{"formula": "wurtzite BP", "xc": "GW (G₀W₀@PBE)", "calculated band gap [eV]": 1.68, "experiment": "BP (sphalerite): band gap = 2.1 eV (298 K, approximate)"}
{"formula": "hexagonal LiZnSb", "sg": "No. 186", "case": "-2.4% [010] uniaxial strain", "xc": "HSE06@PBE", "calculated band gap [eV]": 0.76}
{"formula": "H2CdGeO4", "sg": "Pm", "case": "-3% biaxial strain in the (001) plane", "xc": "GW (G₀W₀@PBE)", "calculated band gap [eV]": 3.19}
{"formula": "Ge5Si3", "sg": "Pm", "xc": "RPBE", "calculated band gap [eV]": 0.29}